Simulation summary

chalcopyrite zinc germanium arsenide, substitutional silicon impurity at the arsenic site (SiAs), under +3% of biaxial strain in the (001) plane, 1 in 16
functional: GGA-PBEsol
remark: doubtful
ΔE_sub: 1.12 eV

NaCl-type calcium selenide, substitutional copper impurity at the calcium site (CuCa), 1 in 16
functional: GGA-PBEsol
ΔE_sub: 5.44 eV

PtHg₂GaPb₂ in R3̄m, substitutional aluminum impurity at the gallium site (AlGa), 1 in 4
functional: MACE-MPA-0 (machine-learned potential)
ΔE_sub: 0.19 eV

Bi₂Sb₄Se₂Te₇ in P1, substitutional germanium impurity at the bismuth site (GeBi) (next to 2 Se and 4 Te), 1 in 4
functional: GGA-PBEsol
remark: doubtful
ΔE_sub: 0.52 eV

HfZr₂S₆ in P3̄m1, substitutional bismuth impurity at the hafnium site (BiHf), 1 in 4
functional: r²SCAN+D3(BJ)
ΔE_sub: 5.53 eV

Ba₂HfZrO₆ in P4/mmm, substitutional chlorine impurity at the oxygen site (ClO) (next to 2 Hf), 1 in 18
functional: SevenNet-l3i5 (machine-learned potential)
ΔE_sub: 3.49 eV

Hf4C3N in Cmmm, S substituting for N, 1 in 4
functional: GGA-PBEsol
ΔE_sub: 1.86 eV

Li₂CdZnP₂ in R3m, substitutional palladium impurity at the zinc site (PdZn), under +2% of biaxial strain in the (0001) plane ({111} on the underlying cubic axes), 1 in 4
functional: PET-OMAD-S (machine-learned potential)
ΔE_sub: 0.57 eV